Q: What does r2SCAN on HSE06 geometries give for the boron-hydrogen pair (B$_{\mathrm{Si}}$–H$_{\mathrm{i}}$) in hafnium silicate (HfSiO$_{4}$) (I4$_{1}$/amd, tetragonal) (charge -1, spin 1/2, about C1 symmetry, nucleus: O with 1 Si at 1.65 Å and 2 Hf at 2.10 to 2.12 Å, 2.61 Å from the atom with the most spin) (remark: this charge is never the stable one; in a test radical the isotropic part was over 25% off the all-electron value)?
A: The isotropic ¹⁷O hyperfine constant A$_{iso}$ is -66.9 MHz and the anisotropic ¹⁷O hyperfine coupling constant b (A∥ = a + 2b) is -8.17 MHz.

Task: estimate the PBEsol result for Zn GB diffusion in fcc Rh (along the Σ7 (321)[-111] symmetric tilt GB) (remark: the same calculation in r2SCAN missed its lab check).
Answer: segregation energy from the Rh lattice interior, most stable bulk site as reference (negative = stable segregation) -0.22 eV

Q: What does r2SCAN+rVV10 give for a supported Au_2 cluster on 1L SnS$_{2}$ (1T polytype) (lowest form found, unreacted with the surface) (remark: this method missed its lab check; rests on an intact structure that is metastable against reacting with the surface)?
A: The E$_{b}$/n relative to isolated adatoms (positive = attractive) is 0.47 eV and the energy cost of splitting off one atom as an isolated adatom is 0.93 eV.

Task: estimate the RPBE result for a stepped Al(100) surface with a single Mn adatom at a close-packed step (remark: the same calculation in r2SCAN+rVV10 missed its lab check on barriers; the adatom is metastable, as it's lower once it enters or rearranges the surface).
Answer: activation energy for adatom hopping on the upper terrace 0.759 eV, migration barrier along the step bottom, by hopping 0.359 eV, activation energy for hopping down over the step edge, starting at the upper edge 0.996 eV, Ehrlich–Schwoebel barrier for hopping (step-descent saddle energy minus terrace saddle energy) 0.169 eV, downhill exchange barrier at the step, from the upper edge 0.185 eV and Ehrlich–Schwöbel barrier via atomic exchange (saddle-point energy at the step minus that on the terrace) -0.641 eV